{"formula": "CdFrICl₂", "sg": "No. 123", "xc": "PBEsol", "remark": "doubtful: the cell and its end members may not have kept one structure", "excess enthalpy over a mechanical mixture of Pm3̄m FrCdCl₃ and Pm3̄m FrCdI₃ [meV atom⁻¹]": 36.96}